Simulation summary

When Al at the Σ13 (431)[-111] symmetric tilt grain boundary in fcc Cu (substituting on the most compressed Cu site, one solute atom per 0.98 nm²) is calculated with DFT-r2SCAN (remark: this method missed its lab check), the energy change on moving the solute from a substitutional site in bulk Cu to the segregation site is 0.01 eV.